| compound | symmetry | system | functional | unit-cell parameter a [Å] | lattice parameter b [Å] | c [Å] | average nearest-neighbor distance at the 4-coordinate dopant site [Å] | change in cell volume per atom [%] |
|---|---|---|---|---|---|---|---|---|
| Ba<sub>2</sub>V<sub>3</sub>O<sub>9</sub> | No. 4 | Rh<sub>V</sub> (site 2 of 3), 1 of 6 replaced | hybrid DFT (HSE06) | 8.480 | 5.890 | 9.379 | 1.815 | 0.864 |